Calculated properties

DFT-r2SCAN gives In₂SbTe [P4/mmm, #123] a density ρ of 6.85 g cm⁻³, an E_hull (compound itself excluded from the hull) of 115 meV per atom, an E_coh of 2.65 eV per atom and a DOS at EF of 0.32 per eV per atom.
DFT-r2SCAN predicts that F₄O₂Rb₂W [P2₁/m, #11] has a formation energy per atom of -2.9 eV per atom.
DFT-r2SCAN predicts that cubic SrMoO3 [Pm-3m] has a formation energy per atom of -2.6 eV per atom. As measured, it has a formation enthalpy of -306 kcal/mol, or -2.65 eV/atom (298 K).
DFT-r2SCAN predicts that LaMg9Pd2 [I41/amd] has a density ρ of 3.67 g cm⁻³, an E_hull (compound itself excluded from the hull) of 27 meV per atom, an E_coh of 2.61 eV per atom and a DOS at EF of 0.61 per eV per atom.
Boltzmann equation in the hybrid HSE06 predicts that NaGa3SnP4 [P3m1] (temperature: 300) has an orientationally averaged κph at T = 300 K from the BTE with HSE06 force constants of 7.94 W/m-K, a phonon thermal conductivity κph at 300 K in the direction of poorest heat conduction, calculated with HSE06 of 1.33 W/m-K, a lattice thermal conductivity anisotropy κ_max/κ_min at 300 K (HSE06) of 8.4, a HSE06 average phonon linewidth-to-frequency ratio at 300 K of 1.0 % and a relative coherence contribution to the lattice thermal conductivity at 300 K (BTE, HSE06) of 0.98 %.
DFT-r2SCAN gives InN₄Zr₃ [Pm3̄m, #221] a mean atomic volume of 12 Å3/atom.
DFT-r2SCAN gives F₆NaNb₂O₅Ta(101) [C2/c, #15] an E_surf of 0.4 J/m2.
anisotropic Eliashberg theory in r2SCAN predicts that NiP₃ (nickel triphosphide) [Im3̄, #204] has an anisotropic Eliashberg Tc (r2SCAN, with any spin-orbit correction) of 5.2 K.
HSEsol predicts that Ge15Si3Se28S8 [C2] has a magnetic moment per atom of 0.0 μB/atom.
HSEsol, of the electrons alone, at long wavelengths gives ordered Mg₀.₇₅Hg₀.₂₅Te [P4̄3m, #215] a birefringence Δn of 0.000 and an optical refractive index of 2.479.
r2SCAN+rVV10 gives antifluorite dilithium telluride(111) an E_surf of 0.3 J/m2.
the Boltzmann equation for a metal (r2SCAN, scaled by Ziman's formula, with PBEsol's spin-orbit correction) gives PTe₂Ti₂ [R3̄m, #166] (spin-orbit: if heavy) a ρph(77 K) from Ziman's formula (r2SCAN, with any SOC correction) of 7.26 micro-ohm cm.